First-principles data

compound	symmetry	method	result
CoRuSnZr	F-43m, cubic	r²SCAN	per-atom electron population of the occupied Zr(4d) states 3.1; centroid of the occupied Zr 4d PDOS (EF = 0) -2.72 eV; per-atom electron population of the occupied Co(3d) states 7.9; centroid of the occupied Co 3d PDOS (EF = 0) -2.20 eV; per-atom electron population of the occupied Ru(4d) states 7.6; centroid of the occupied Ru 4d PDOS (EF = 0) -2.33 eV
C₇H₅NdO₇S	P-1, triclinic	r2SCAN+rVV10	per-atom electron population of the occupied Nd(5d) states 1.1; centre of gravity of the occupied Nd 5d states with respect to the top of the valence band -4.59 eV; per-atom electron population of the occupied H(1s) states 0.6; centre of gravity of the occupied H 1s states with respect to the top of the valence band -6.34 eV; per-atom electron population of the occupied C(2p) states 2.6; centre of gravity of the occupied C 2p states with respect to the top of the valence band -4.99 eV
B₆ClNa₂O₁₀Rb	P2₁2₁2₁, orthorhombic	r²SCAN	per-atom electron population of the occupied Rb(4p) states 6.0; centre of gravity of the occupied Rb 4p states with respect to the top of the valence band -8.53 eV; per-atom electron population of the occupied B(2p) states 1.1; centre of gravity of the occupied B 2p states with respect to the top of the valence band -5.26 eV; per-atom electron population of the occupied O(2p) states 4.9; centre of gravity of the occupied O 2p states with respect to the top of the valence band -3.16 eV
TlNpF5	Immm	r2SCAN+U	per-atom electron population of the occupied Np(5f) states 3.7; centre of gravity of the occupied Np 5f states with respect to the top of the valence band -0.91 eV; per-atom electron population of the occupied F(2p) states 5.5; centre of gravity of the occupied F 2p states with respect to the top of the valence band -3.78 eV